DFT results

- titanium tantalum sulfide TiTa$_2$S$_4$ [C2/m]: r2SCAN meta-GGA energy of formation -1.3 eV per atom
- CaZnGe$_2$N$_4$ [I-4]: r2SCAN meta-GGA energy of formation -0.5 eV per atom
- UIn₃I₂Br₆ [C2/m]: r2SCAN+U energy of formation -1.0 eV per atom
- Ba-Pd compound Ba$_5$Pd$_3$ [C2/m]: r2SCAN meta-GGA energy of formation -0.4 eV per atom
- Ca-Pd-Cd compound CaPdCd$_2$ [Pnma]: r2SCAN meta-GGA energy of formation -0.5 eV per atom
- Mg-Rh-Sn compound Mg$_7$Rh$_2$Sn$_2$ [Immm]: r2SCAN meta-GGA energy of formation -0.3 eV per atom
- Fe-Ir compound FeIr$_3$ [Imm2]: r2SCAN meta-GGA energy of formation -0.1 eV per atom
- Pt-Ag compound PtAg$_3$ [R-3m]: r2SCAN meta-GGA energy of formation 0.0 eV per atom
- palladium gold selenide Pd$_8$Au$_2$Se [Imm2]: r2SCAN meta-GGA energy of formation -0.1 eV per atom
- cesium cerium molybdenum oxide CsCeMo$_2$O$_8$ [P-3m1]: r2SCAN+U energy of formation -2.5 eV per atom
- thallium neptunium selenide Tl$_8$NpSe$_6$ [R-3]: r2SCAN+rVV10 energy of formation -0.7 eV per atom
- AgMg$_4$(AsO$_4$)$_3$ [I-42d]: r2SCAN meta-GGA energy of formation -2.0 eV per atom
- C13H16N2O3 [P-1]: r2SCAN+rVV10 energy of formation -0.3 eV per atom
- Y-Sc-Pd-Zn compound YScPdZn [P4mm]: r2SCAN meta-GGA energy of formation -0.6 eV per atom
- strontium iridium gallium boride Sr$_2$Ir$_2$Ga$_2$B [C2/m]: r2SCAN meta-GGA energy of formation -0.7 eV per atom
- Ag3In2(AsO4)3 [C2/c]: r2SCAN meta-GGA energy of formation -1.3 eV per atom
- Fe2Pd2Pt [Immm]: r2SCAN meta-GGA energy of formation -0.2 eV per atom
- La-Cu-Sn compound La$_3$Cu$_4$Sn$_4$ [Immm]: r2SCAN meta-GGA energy of formation -0.6 eV per atom
- zirconium gallium selenide Zr$_5$Ga$_2$Se$_2$ [Cmce]: r2SCAN meta-GGA energy of formation -1.0 eV per atom
- ordered Hf$_{0.5}$Ti$_{0.5}$Cl$_3$ [P-31c]: r2SCAN+U+rVV10 energy of formation -2.0 eV per atom
- Pd4SbAs [Cmc21]: r2SCAN meta-GGA energy of formation -0.4 eV per atom
- barium cerium tantalum nitride Ba$_2$CeTa$_2$N$_6$ [I4/mmm]: r2SCAN meta-GGA energy of formation -1.5 eV per atom
- potassium selenide K$_2$Se$_5$ [P2$_1$2$_1$2$_1$]: r2SCAN+rVV10 energy of formation -0.7 eV per atom
- Bi2CuS3 [P-1]: r2SCAN+rVV10 energy of formation -0.3 eV per atom
- indium iridium chloride InIrCl$_6$ [C2]: r2SCAN+rVV10 energy of formation -1.1 eV per atom
- Sc-Mo compound ScMo$_2$ [P6$_3$/mmc]: r2SCAN meta-GGA energy of formation 0.0 eV per atom
- potassium copper technetium chloride KCu$_2$TcCl$_8$ [P-1]: r2SCAN+U+rVV10 energy of formation -1.1 eV per atom
- lithium strontium iridium oxide Li$_3$Sr$_2$IrO$_6$ [P-1]: r2SCAN meta-GGA energy of formation -2.0 eV per atom
- thallium mercury ruthenium oxide TlHgRu$_2$O$_8$ [C2/m]: r2SCAN meta-GGA energy of formation -0.7 eV per atom
- C$_{14}$H$_{12}$MnN$_2$O$_6$ [P2$_1$/c]: r2SCAN+rVV10 energy of formation -0.4 eV per atom
- MoP$_4$O$_{12}$ [P-1]: r2SCAN+U energy of formation -2.3 eV per atom
- Zr$_6$CON$_2$ [R3]: r2SCAN meta-GGA energy of formation -1.6 eV per atom